{"compound": "ZrIBr", "space_group": "P31m, no. 157", "method": "DFT-r2SCAN", "bulk modulus [GPa]": 16}
{"compound": "AlZnSbSe", "space_group": "Pca2₁, no. 29", "method": "r²SCAN+rVV10", "bulk modulus [GPa]": 59}